With DFT (PBEsol), we obtain for neutral antisite Ni on the Al sublattice (Ni_{Al}) in AlNi4U in F-43m (24-atom supercell) a density of states within about 0.4 eV of the Fermi level of 1.352 states/eV per atom.
Calculations on Fe replacing Ru (Fe_{Ru}) (7-fold site) in Co4Ru3Ge2Si2 in P3m1 (site fraction 1/9) with DFT (PBEsol) yield a density of states within about 0.4 eV of the Fermi level of 1.004 states/eV per atom, a spin polarisation near the Fermi level of -8.61 % and a largest spin moment on one atom of 1.716 μB.
With HISS, we obtain for Sb substituting for Cr in Ta2Cr in I4/mmm (1 in 9) a density of states within about 0.4 eV of the Fermi level of 0.457 states/eV per atom.
Calculations on Y3ScAl4 in P4/mmm with HSE06 hybrid DFT yield a density of states within about 0.4 eV of the Fermi level of 0.344 states/eV per atom.